PET-OMAD-S (machine-learned potential) gives a sheet of MoSSe (+1.2% biaxial strain in its plane) a lowest optical phonon at the zone centre (negative if imaginary) of 121.2 cm⁻¹.

revPBE gives orthorhombic ordered CdSe₀.₅S₀.₅ in No. 31 ((001) biaxial strain, ε = +0.5%) (remark: doubtful) a hole mass (harmonic mean over directions) of 0.257 m_e.

Measurements on Al2SiO5 (sillimanite, Pnma) find a bulk modulus of 166 GPa. DFT (PBEsol) predicts that Al2SiO5 in Cmcm has a bulk modulus of 222 GPa.

r2SCAN+D3(BJ) gives monoclinic ordered WS₀.₂₅Se₁.₅Te₀.₂₅ in No. 8 ((100) biaxial strain, ε = -0.75%) (remark: doubtful) a mean electron mass of 0.48 m_e.